Crystal; Space group; Case; Functional; Result
Mo3MgSe4; P-1, #2; neutral Se vacancy (VSe); r2SCAN; change of the net moment by a vacancy 0.00 μB
Ga3AsS3; P2221, #17; -; r2SCAN+rVV10; "shear modulus 33 GPa; Young's modulus 82 GPa"
BaEr2Se4; Pnma; -; r2SCAN+rVV10; formation energy -2.3 eV per atom
Bi16MoLaBa38O16(1 1 0); I4/mmm, #139; -; r2SCAN+rVV10; surface energy 0.6 J/m²